| crystal | system | method | remark | most-stable-site segregation energy, bulk Al$_{3}$Sc same-site reference, negative when bound [eV] |
|---|---|---|---|---|
| L12 Al$_{3}$Sc Σ5 (210)[001] symmetric tilt boundary with W replacing Sc | 0.89 solute atoms/nm² | RPBE | not checked against measurements | -0.40 |